First-principles data

Calculations on an O atom (bonded to 1 Ga and 2 Zn at 1.82 to 1.97 Å) in amorphous InGaZnO$_4$ cooled from the melt at 270 K/ps (non-defective cell, melt-quench realization 2) with HSE06 on r2SCAN geometries (remark: such values missed their lab check; a learned potential made the glass) yield an electric quadrupole coupling constant C_Q of the O-17 nucleus of 4.64 MHz.